First-principles data

Calculations on tetragonal WV4 (#87) with BEEF-vdW yield a N(E) within ~0.2 eV of E_F of 1.420 states/eV per atom.
Calculations on trigonal Ag2CuIn3 (#156) with OFR2 yield a N(E) within ~0.2 eV of E_F of 0.333 states/eV per atom.